DFT results

At the DFT (PBEsol) level, Mo1 Ni1 (P4/mmm, tetragonal) shows a DOS near EF (about ±0.2 eV) of 1.097 states/eV per atom, a mean carrier speed at the Fermi energy of 3.835 10⁵ m/s, a shear modulus (VRH average) of 98.93 GPa, a Young's modulus (Voigt–Reuss–Hill average) of 263.6 GPa, a second-order elastic constant C11 of 459.3 GPa and a second-order elastic constant C12 of 118.0 GPa. According to PET-OMat-S (machine-learned potential), Mn3Co (Pm-3m) has a shear modulus (VRH average) of 104.9 GPa, a Young's modulus (Voigt–Reuss–Hill average) of 253.1 GPa, a highest Γ-point phonon frequency of the simulation cell of 258.4 cm-1, a ΔE_mix vs. Fm-3m Mn and Fm-3m Co of -83.63 meV/atom, a Poisson's ratio from the Hill-averaged bulk and shear moduli of 0.206 and a polycrystalline longitudinal elastic wave velocity vl of 5.832 km/s. At the DFT-LDA level, Si incorporated on the Al sublattice in chalcopyrite copper aluminum sulfide (1 of 8 replaced) (remark: doubtful) shows a net spin magnetic moment per cell of 0.000 μB and a maximum local spin moment of 0.000 μB. According to DFT (PBEsol), a neutral O-site vacancy in alpha-lithia (48-atom cell, Li-rich growth conditions) has a defect formation enthalpy ΔHf of 1.09 eV. According to r2SCAN meta-GGA, a (11-20) surface slab of Al1 Ga1 N2 (approximately 8 Å thick, with Sc on the outermost Ga sites) has a CBM depth below vacuum of 1.80 eV. According to DFT (PBEsol), In1 O3 Sc1 (R32, rhombohedral) has a volume per atom of 12.2 Å³ per atom. According to r2SCAN meta-GGA, Sn substituting for Ga in Sc2InGaO6 (R3) (1 in 4) has a substitution energy E_sub of 2.59 eV. According to TPSS, Ta incorporated on the Ti sublattice in delta-titanium mononitride (1 of 16 replaced) has a DOS near EF (about ±0.4 eV) of 0.408 states/eV per atom. According to HSEsol, a neutral Al-site vacancy in Al1 Sb2 Sc1 (R3m, rhombohedral) (28-atom simulation cell) (remark: doubtful) has a calculated widest DOS gap near the Fermi level EF of 0.594 eV. At the DFT (PBEsol) level, a neutral Ti-site vacancy (site 3 of 3) in Ba2 O9 Sr1 Ti3 (P4mm, tetragonal) (30-atom simulation cell) shows an average outward displacement of the defect's nearest neighbors of 0.140 Å and a largest displacement magnitude among host-lattice atoms of 0.297 Å. According to DFT (PBE), the (11-20) surface of TaMoCN (P3m1) (5.9 Å film) has a specific surface energy of 2.40 J/m². At the DFT (PBEsol) level, Si incorporated on the Al sublattice in 211 MAX phase Ti2AlC (1 of 8 replaced) shows a DOS near EF (about ±0.4 eV) of 0.391 states/eV per atom.